| formula | case | method | remark | result |
|---|---|---|---|---|
| P42/nmc tetragonal HfO2 containing 3.12% magnesium and 6.25% tantalum on the metal sites | stress-free, one quasi-random Hf29Ta2MgO64 cell | r²SCAN+rVV10 | - | mean atomic charge of Ta from Bader analysis 3.02 e; mean atomic charge of Hf from Bader analysis 2.74 e; mean atomic charge of Mg from Bader analysis 1.77 e; mean atomic charge of O from Bader analysis -1.36 e |
| Ta/N co-doped ZrO2 (antipolar o-phase, Pbca, 6.25% Ta on cation sites, 3.12% N on anion sites) | stress-free, one quasi-random Zr30Ta2O62N2 cell | r²SCAN+rVV10 | - | mean atomic charge of Ta from Bader analysis 2.96 e; mean atomic charge of Zr from Bader analysis 2.68 e; mean atomic charge of N from Bader analysis -1.63 e; mean atomic charge of O from Bader analysis -1.34 e |
| tetragonal (P42/nmc) Hf0.5Zr0.5O2 with Ca on 3.12% of the cation sites and Ta on 6.25% of the cation sites | stress-free, one quasi-random Zr15Hf14Ta2CaO64 cell | r²SCAN+rVV10 | the tetragonal cell is distorted, and is tetragonal only on average | mean atomic charge of Ta from Bader analysis 3.02 e; mean atomic charge of Hf from Bader analysis 2.74 e; mean atomic charge of Zr from Bader analysis 2.70 e; mean atomic charge of Ca from Bader analysis 1.59 e; mean atomic charge of O from Bader analysis -1.35 e |